{"compound": "HfZrO4", "space_group": "Pc", "system": "N on O's site next to W on Hf's site, polar orthorhombic phase, Hf and Zr in alternate (001) planes, charge 0, spin 1/2, on the O site with 2 Hf and 1 Zr at a mean 2.11 Å, about C1 symmetry", "method": "PBEsol on HSE06 geometries", "total spin population on the Hf atoms [electrons]": 0.03, "total spin population on the N atoms [electrons]": -0.03, "total spin population on the O atoms [electrons]": 0.23, "total spin population on the W atoms [electrons]": 0.70, "total spin population on the Zr atoms [electrons]": 0.07}
{"compound": "monoclinic HfO2", "space_group": "P21/c", "system": "In on Hf's site next to Sn on Hf's site, charge 0, spin 1/2, about C1 symmetry", "method": "hybrid DFT (HSE06)", "remark": "a lower, rearranged state exists", "total spin population on the Hf atoms [electrons]": -0.03, "total spin population on the In atoms [electrons]": 0.00, "total spin population on the O atoms [electrons]": 1.03, "total spin population on the Sn atoms [electrons]": 0.00}